bare Ir(111), surface Ir atom (bonded to 9 Ir, and to C and Co of the adsorbate; 0.3 Å above the adsorbate-free surface's top heavy atom; one of 2 alike) beside reacted dicobalt hexacarbonyl tert-butylacetylene (split into C10H9Co2O4 (on Ir), 2 × CO (on Ir) and H (on Ir)), coverage 0.63 per nm² by r2SCAN ΔSCF on r2SCAN+rVV10 geometries (remark: its lab check passed, but had no case like this; other products may be lower) → Ir 4f7/2 core-level binding energy relative to E_F (calibrated against one experimental peak) 61.07 eV, Ir 4f7/2 CLS relative to the substrate component 0.26 eV, initial-state component of the Ir 4f7/2 binding energy shift with respect to the substrate line -0.05 eV, Ir 4f7/2 core-level shift from the substrate line (final-state part only) 0.31 eV